Simulation summary

BaCu5In2 [Immm] | r2SCAN | Re(ε) at 633 nm -16 | imaginary permittivity ε″ at 633 nm 13
ZrNb2Ir [F-43m] | r2SCAN | Re(ε) at 633 nm -4.7 | imaginary permittivity ε″ at 633 nm 33
La6Ag5Ga [Immm] | r2SCAN | Re(ε) at 633 nm -5.0 | imaginary permittivity ε″ at 633 nm 14
BiCuSe3 [C2/m] | r2SCAN+rVV10 | Re(ε) at 633 nm 8.4 | imaginary permittivity ε″ at 633 nm 12